DFT results

bare TiN(111), ending in Ti, recoil ejection of N from the surface, kick along the outward normal to the N atom, which has 6 N-Ti bonds to the surface and lies 1.14 Å below the highest atom, 0.93 nm² cell at 0 K, one trajectory after a recoil of 9.892 eV by r2SCAN molecular dynamics → kinetic energy of the N along the normal (at 4.73 fs) 8.45 eV, kinetic energy of the N along the normal (at 10.02 fs) 6.82 eV, kinetic energy of the N along the normal (at 14.6 fs) 7.51 eV, kinetic energy of the N along the normal (at 19.8 fs) 7.87 eV, kinetic energy of the N along the normal (at 24.27 fs) 6.38 eV, kinetic energy of the N along the normal (at 30.63 fs) 3.85 eV